Calculated properties

We ran ωB97M-V//ωB97X-D3(BJ) on the gas-phase ligand exchange TiCl4 + SiH2I2 → TiCl3I + SiH2ClI and found that its Eckart tunneling factor at the highest transition state (100 °C) is 1, its Eckart tunneling factor at the highest transition state (200 °C) is 1, its Eckart tunneling factor at the highest transition state (300 °C) is 1 and its Eckart tunneling factor at the highest transition state (400 °C) is 1.
We ran ωB97M-V//ωB97X-D3(BJ) on the gas-phase reaction Mo(MeCp)(CO)2(NO) + Si(OH)4 → Mo(OSi(OH)3)(CO)2(NO) + MeCpH (second reactant: a molecular model of a silanol, in a model with no Si-H; surface modeled: silica; MeCpH: 1-methylcyclopentadiene) (remark: another of the model's groups binds in the highest saddle, which may lie too low) and found that its Eckart tunneling factor at the highest transition state (100 °C) is 1, its Eckart tunneling factor at the highest transition state (200 °C) is 1, its Eckart tunneling factor at the highest transition state (300 °C) is 1 and its Eckart tunneling factor at the highest transition state (400 °C) is 1.
We ran ωB97M-V//ωB97X-D3(BJ) on the gas-phase ligand exchange WO2Cl2 + Si2H6 → WH(O)2Cl + SiH3SiH2Cl and found that its Eckart tunneling factor at the highest transition state (100 °C) is 1, its Eckart tunneling factor at the highest transition state (200 °C) is 1, its Eckart tunneling factor at the highest transition state (300 °C) is 1 and its Eckart tunneling factor at the highest transition state (400 °C) is 1.
We ran ωB97M-V//ωB97X-D3(BJ) on the gas-phase ligand exchange Cu(iPr-amd) + Al(CH3)2Cl → CuCl + Al(iPr-amd)(CH3)2 (iPr-amd: N,N'-diisopropylacetamidinate) and found that its Eckart tunneling factor at the highest transition state (100 °C) is 1, its Eckart tunneling factor at the highest transition state (200 °C) is 1, its Eckart tunneling factor at the highest transition state (300 °C) is 1 and its Eckart tunneling factor at the highest transition state (400 °C) is 1.
We ran ωB97M-V//ωB97X-D3(BJ) on the gas-phase reaction NH3 + cyclo[OSiH2OSiH2OSiH2OSiH2] → NH2SiH2OSiH2OSiH2OSiH2OH (second reactant: a molecular model of a siloxane ring of four Si; surface modeled: silica) and found that its Eckart tunneling factor at the highest transition state (100 °C) is 1, its Eckart tunneling factor at the highest transition state (200 °C) is 1, its Eckart tunneling factor at the highest transition state (300 °C) is 1 and its Eckart tunneling factor at the highest transition state (400 °C) is 1.
When the silyl-transfer reaction Zn(C2H5)2 + SiHCl3 → Zn(SiCl3)(C2H5) + C2H6 in the gas phase is calculated with ωB97M-V//ωB97X-D3(BJ), the Eckart tunneling factor at the highest transition state (100 °C) is 5.7, the Eckart tunneling factor at the highest transition state (200 °C) is 2.6, the Eckart tunneling factor at the highest transition state (300 °C) is 1.8 and the Eckart tunneling factor at the highest transition state (400 °C) is 1.5.
We ran ωB97M-V//ωB97X-D3(BJ) on the bimolecular gas-phase O-transfer step from MoO2F2 + CO to MoOF2 + CO2 and found that its Eckart tunneling factor at the highest transition state (100 °C, singlet path) is 1.2, its Eckart tunneling factor at the highest transition state (200 °C, singlet path) is 1.1, its Eckart tunneling factor at the highest transition state (300 °C, singlet path) is 1.1 and its Eckart tunneling factor at the highest transition state (400 °C, singlet path) is 1.1.
We ran ωB97M-V//ωB97X-D3(BJ) on the gas-phase reaction HCl + cyclo[CH2SiH2CH2SiH2] → CH3SiH2CH2SiH2Cl (second reactant: a molecular model of a carbosilane ring of two Si; surface modeled: a low-k organosilicate) and found that its Eckart tunneling factor at the highest transition state (100 °C) is 1.1, its Eckart tunneling factor at the highest transition state (200 °C) is 1, its Eckart tunneling factor at the highest transition state (300 °C) is 1 and its Eckart tunneling factor at the highest transition state (400 °C) is 1.
When the gas-phase oxidative addition of H2O to NiCl2 to form NiH(OH)Cl2 is calculated with ωB97M-V//ωB97X-D3(BJ), the Eckart tunneling factor at the highest transition state (100 °C, triplet path) is 1.4, the Eckart tunneling factor at the highest transition state (200 °C, triplet path) is 1.2, the Eckart tunneling factor at the highest transition state (300 °C, triplet path) is 1.1 and the Eckart tunneling factor at the highest transition state (400 °C, triplet path) is 1.1.
We ran ωB97M-V//ωB97X-D3(BJ) on the gas-phase ligand exchange SiH3N(CH3)2 + BCl3 → SiH2ClN(CH3)2 + BHCl2 and found that its Eckart tunneling factor at the highest transition state (100 °C) is 1, its Eckart tunneling factor at the highest transition state (200 °C) is 1, its Eckart tunneling factor at the highest transition state (300 °C) is 1 and its Eckart tunneling factor at the highest transition state (400 °C) is 1.
We ran ωB97M-V//ωB97X-D3(BJ) on the homogeneous gas reaction Zn(C2H5)2 + CH3 → Zn(CH3CH)(C2H5) + CH4 (abstraction route) and found that its Eckart tunneling factor at the highest transition state (100 °C) is 7, its Eckart tunneling factor at the highest transition state (200 °C) is 3.1, its Eckart tunneling factor at the highest transition state (300 °C) is 2.1 and its Eckart tunneling factor at the highest transition state (400 °C) is 1.7.
When the gas-phase ligand exchange Ru(C2H5)Cp(CO)2 + SiH2Cl2 → RuCpCl(CO)2 + SiH2ClCH2CH3 is calculated with ωB97M-V//ωB97X-D3(BJ), the Eckart tunneling factor at the highest transition state (100 °C) is 1, the Eckart tunneling factor at the highest transition state (200 °C) is 1, the Eckart tunneling factor at the highest transition state (300 °C) is 1 and the Eckart tunneling factor at the highest transition state (400 °C) is 1.
When the homogeneous gas reaction AlH(CH3)2 + OH → Al(CH3)2 + H2O (abstraction route) is calculated with ωB97M-V//ωB97X-D3(BJ), the Eckart tunneling factor at the highest transition state (100 °C) is 1, the Eckart tunneling factor at the highest transition state (200 °C) is 1, the Eckart tunneling factor at the highest transition state (300 °C) is 1 and the Eckart tunneling factor at the highest transition state (400 °C) is 1.
When the gas-phase abstraction Ru(chd)(CO)3 + H → Ru(cyclo[CH2CHCHCHCHCH])(CO)3 + H2 (chd: 1,3-cyclohexadiene) is calculated with ωB97M-V//ωB97X-D3(BJ), the Eckart tunneling factor at the highest transition state (100 °C) is 2.7, the Eckart tunneling factor at the highest transition state (200 °C) is 1.9, the Eckart tunneling factor at the highest transition state (300 °C) is 1.5 and the Eckart tunneling factor at the highest transition state (400 °C) is 1.4.
When the gas-phase reaction MoCl5 + Si(NH2)(OSiH3)3 → Mo(NH2)Cl4 + SiCl(OSiH3)3 (second reactant: a molecular model of an amino group on oxide; surface modeled: silicon oxynitride) is calculated with ωB97M-V//ωB97X-D3(BJ), the Eckart tunneling factor at the highest transition state (100 °C) is 1, the Eckart tunneling factor at the highest transition state (200 °C) is 1, the Eckart tunneling factor at the highest transition state (300 °C) is 1 and the Eckart tunneling factor at the highest transition state (400 °C) is 1.
When the gas-phase reaction Ru(chd)(CO)2 + Si(CH3)(OSiH3)3 → Ru(Si(OSiH3)3)(CH3)(chd)(CO)2 (second reactant: a molecular model of a methyl; surface modeled: a low-k organosilicate; chd: 1,3-cyclohexadiene) is calculated with ωB97M-V//ωB97X-D3(BJ), the Eckart tunneling factor at the highest transition state (100 °C) is 1, the Eckart tunneling factor at the highest transition state (200 °C) is 1, the Eckart tunneling factor at the highest transition state (300 °C) is 1 and the Eckart tunneling factor at the highest transition state (400 °C) is 1.
When the gas-phase formation of SiCl3OOH and HCl from SiCl4 and H2O2 by protonolysis is calculated with ωB97M-V//ωB97X-D3(BJ), the Eckart tunneling factor at the highest transition state (100 °C) is 1.2, the Eckart tunneling factor at the highest transition state (200 °C) is 1.1, the Eckart tunneling factor at the highest transition state (300 °C) is 1.1 and the Eckart tunneling factor at the highest transition state (400 °C) is 1.1.
We ran ωB97M-V//ωB97X-D3(BJ) on the gas-phase protolysis Ru(EtCp)(dmpd) + CH3OH → Ru(CH3O)(dmpd) + EtCpH (EtCpH: 1-ethylcyclopentadiene, dmpd: 2,4-dimethylpentadienyl) and found that its Eckart tunneling factor at the highest transition state (100 °C) is 1, its Eckart tunneling factor at the highest transition state (200 °C) is 1, its Eckart tunneling factor at the highest transition state (300 °C) is 1 and its Eckart tunneling factor at the highest transition state (400 °C) is 1.
When the gas-phase abstraction Rh(C2H4)2(acac) + CH3 → Rh(CH3C(O)CHC(CH2)O)(C2H4)2 + CH4 (acac: acetylacetonate) is calculated with ωB97M-V//ωB97X-D3(BJ), the Eckart tunneling factor at the highest transition state (100 °C) is 7.6, the Eckart tunneling factor at the highest transition state (200 °C) is 3.3, the Eckart tunneling factor at the highest transition state (300 °C) is 2.2 and the Eckart tunneling factor at the highest transition state (400 °C) is 1.8.
When the protolytic ligand substitution of NbCl5(g) with HN(CH3)2(g) that produces Nb(N(CH3)2)Cl4(g) and releases HCl(g) is calculated with ωB97M-V//ωB97X-D3(BJ), the Eckart tunneling factor at the highest transition state (100 °C) is 1.3, the Eckart tunneling factor at the highest transition state (200 °C) is 1.2, the Eckart tunneling factor at the highest transition state (300 °C) is 1.1 and the Eckart tunneling factor at the highest transition state (400 °C) is 1.1.
We ran ωB97M-V//ωB97X-D3(BJ) on the gas-phase protolysis Rh(C2H4)2(acac) + HCOOH → Rh(C2H4)2(HCOO) + Hacac (Hacac: acetylacetone (enol), acac: acetylacetonate) and found that its Eckart tunneling factor at the highest transition state (100 °C) is 1, its Eckart tunneling factor at the highest transition state (200 °C) is 1, its Eckart tunneling factor at the highest transition state (300 °C) is 1 and its Eckart tunneling factor at the highest transition state (400 °C) is 1.
We ran ωB97M-V//ωB97X-D3(BJ) on the gas-phase reaction Ru(EtCp)(dmpd) + Si(OH)(NH2)3 → Ru(OSi(NH2)3)(dmpd) + EtCpH (second reactant: a molecular model of a silanol on nitride; surface modeled: silicon nitride; EtCpH: 1-ethylcyclopentadiene, dmpd: 2,4-dimethylpentadienyl) (remark: another of the model's groups binds in the highest saddle, which may lie too low) and found that its Eckart tunneling factor at the highest transition state (100 °C) is 1, its Eckart tunneling factor at the highest transition state (200 °C) is 1, its Eckart tunneling factor at the highest transition state (300 °C) is 1 and its Eckart tunneling factor at the highest transition state (400 °C) is 1.
We ran ωB97M-V//ωB97X-D3(BJ) on the ligand-exchange pathway from MoBr4 + AlH3 to MoHBr3 + AlH2Br in the gas phase and found that its Eckart tunneling factor at the highest transition state (100 °C) is 1, its Eckart tunneling factor at the highest transition state (200 °C) is 1, its Eckart tunneling factor at the highest transition state (300 °C) is 1 and its Eckart tunneling factor at the highest transition state (400 °C) is 1.
We ran ωB97M-V//ωB97X-D3(BJ) on the gas-phase silylation Al(N(CH3)2)3 + SiH4 → Al(N(CH3)2)2(SiH3) + HN(CH3)2 and found that its Eckart tunneling factor at the highest transition state (100 °C) is 3.7, its Eckart tunneling factor at the highest transition state (200 °C) is 2.2, its Eckart tunneling factor at the highest transition state (300 °C) is 1.7 and its Eckart tunneling factor at the highest transition state (400 °C) is 1.5.